monoclinic Ba2Bi2O2Te3 in C2/m, #12; DD-r2SCANH; calculated smallest valence-to-conduction band gap at the same k-point 1.925 eV